Calculated properties

When La1 O1 P1 Zn1 (P4/nmm) (+0.5% (100) biaxial strain) is calculated with HSE06@PBE, the calculated band gap Eg is 1.47 eV. As measured, unstrained La1 O1 P1 Zn1 (P4/nmm) has a band gap of 1.5 eV (approximate). We ran DFT (PBE) on Mo1 O9 Te2 (P4/mmm) (using the W2MoO9 cell parameters) and found that its calculated band gap Eg is 0.00 eV.